Simulation summary

ordered Mg$_{0.5}$Zn$_{0.25}$Cd$_{0.25}$Se (space group Cm, No. 8) (under biaxial strain of +2% in the (010) plane) was studied in SOGGA, where its E$_{strained}$ − E$_{unstrained}$ equals 5.162 meV per atom and its average in-plane normal stress (+ tensile, − compressive) equals 1.698 GPa.
YScAu$_2$Ge$_2$ (space group P3m1, No. 156) (+1.6% biaxial strain in (0001), no Poisson relaxation) was studied in rev-vdW-DF2, where its E$_{strained}$ − E$_{unstrained}$ equals 8.300 meV per atom and its average in-plane normal stress (+ tensile, − compressive) equals 4.122 GPa.
Within PBEsol, CuInGeS$_4$ (space group I-4, No. 82) (under biaxial strain of +1% in the (100) plane) is found to have an E$_{strained}$ − E$_{unstrained}$ of 0.869 meV per atom and an average in-plane normal stress (+ tensile, − compressive) of 0.633 GPa.
Within PET-MAD-S 1.6 (machine-learned potential), TiN (under biaxial strain of +1% in the (001) plane) is found to have an E$_{strained}$ − E$_{unstrained}$ of 3.494 meV per atom and an average in-plane normal stress (+ tensile, − compressive) of 5.730 GPa.
Within optB88-vdW, BN (space group F-43m, No. 216) (under uniaxial strain of +1.2% in the [001] direction) is found to have an E$_{strained}$ − E$_{unstrained}$ of 1.825 meV per atom and a uniaxial normal stress (compression negative) of 8.717 GPa.
Within PBEsol, Th3P4-type Zr$_3$N$_4$ (under biaxial strain of +0.5% in the (110) plane) is found to have an E$_{strained}$ − E$_{unstrained}$ of 0.787 meV per atom and an average in-plane normal stress (+ tensile, − compressive) of 2.315 GPa.
Br6Li2RbSb (space group R-3) (under biaxial strain of -0.8% in the (0001) plane) was studied in LDA, where its E$_{strained}$ − E$_{unstrained}$ equals 0.521 meV per atom and its average in-plane normal stress (+ tensile, − compressive) equals -0.326 GPa.
Within PET-OMAD-S+D3(BJ) (machine-learned potential), GaBAs$_2$ (space group P3m1, No. 156) (under biaxial strain of -1.2% in the (0001) plane) is found to have an E$_{strained}$ − E$_{unstrained}$ of 3.239 meV per atom and an average in-plane normal stress (+ tensile, − compressive) of -2.528 GPa.
Within PET-OMat-S (machine-learned potential), TlCoCl$_3$ (space group P6$_3$/mmc, No. 194) (-2.4% biaxial strain in (10-10), no Poisson relaxation) is found to have an E$_{strained}$ − E$_{unstrained}$ of 4.852 meV per atom and an average in-plane normal stress (+ tensile, − compressive) of -1.384 GPa.
Within SevenNet-l3i5 (machine-learned potential), K$_2$CdSnS$_4$ (space group C2, No. 5) (+1.6% [010] uniaxial strain, lateral dimensions fixed) is found to have an E$_{strained}$ − E$_{unstrained}$ of 0.461 meV per atom and a uniaxial normal stress (compression negative) of 0.307 GPa.
Within SevenNet-0 (machine-learned potential), Mn$_2$FeAl$_3$ (space group P4/mmm, No. 123) (shear strain of +2.25% between the [001] and [110] directions) is found to have an E$_{strained}$ − E$_{unstrained}$ of 2.036 meV per atom and a shear stress of 2.359 GPa.
ordered Sn$_{0.5}$Ge$_{0.5}$O$_2$ (space group I-4m2, No. 119) (under biaxial strain of +1% in the (001) plane) was studied in PBEsol, where its E$_{strained}$ − E$_{unstrained}$ equals 1.600 meV per atom and its average in-plane normal stress (+ tensile, − compressive) equals 2.322 GPa.
Within PET-OMat-S (machine-learned potential), Tl$_2$ZrCl$_4$IBr (space group Cm, No. 8) (under biaxial strain of +4.5% in the (001) plane) is found to have an E$_{strained}$ − E$_{unstrained}$ of 4.135 meV per atom and an average in-plane normal stress (+ tensile, − compressive) of 0.415 GPa.
Within PET-OMAD-S (machine-learned potential), MoPt2-type WPt$_2$ (+3% biaxial strain in (001), no Poisson relaxation) is found to have an E$_{strained}$ − E$_{unstrained}$ of 54.20 meV per atom and an average in-plane normal stress (+ tensile, − compressive) of 18.04 GPa.
B2AsSb (space group P-4m2) (-0.75% uniaxial strain along [001]) was studied in PBEsol, where its E$_{strained}$ − E$_{unstrained}$ equals 0.565 meV per atom and its uniaxial normal stress (compression negative) equals -1.494 GPa.
ordered HgSe$_{0.75}$S$_{0.25}$ (space group Amm2, No. 38) (-4.5% [010] uniaxial strain, lateral dimensions fixed) was studied in PBEsol, where its E$_{strained}$ − E$_{unstrained}$ equals 12.14 meV per atom and its uniaxial normal stress (compression negative) equals -2.973 GPa.